DFT results

compound, space group, method, plasma frequency [eV], Fermi velocity vF (rms) [×10⁵ m/s], resistivity–mean free path product (ρλ) [×10⁻¹⁶ Ω m²], minimum plasma energy ħω_p [eV], maximum plasma energy ħω_p [eV], product of bulk resistivity and mean free path (ρ0λ) along the optimal axis [×10⁻¹⁶ Ω m²]
Sc4Pd2AuIn, "R-3m, No. 166", r2SCAN meta-GGA, 4.38, 4.61, 12.4, 3.99, 4.56, 11.6